DFT results

We ran r2SCAN on an O atom (bonded to 2 In and 1 Ga; 3.27 Å from the defect) at an O vacancy holding one H (charge -1; as H on metal; the missing O was bonded to 1 In, 1 Ga and 2 Zn; nearest metals Ga at 1.9 Å, Zn at 2.0 Å, In at 2.2 Å, Zn at 2.7 Å and Ga at 3.5 Å) in reduced-density amorphous InGaZnO4 (ρ = 5.53 g cm⁻³) (remark: not checked against measurements; a learned potential made the glass; it may ionize in a larger cell; metals trap two of the electrons, and in HSE06 such forms are almost never as stable as charge +1; without the cell's charged background, about 0.2 eV higher per unit of positive charge; with the core hole its sign may differ) and found that its initial-state O 1s binding-energy shift (relative to its element's mean in the defect-free film) is 0.01 eV and its initial-state O 1s binding-energy shift (relative to the same atom without the defect) is 0.04 eV.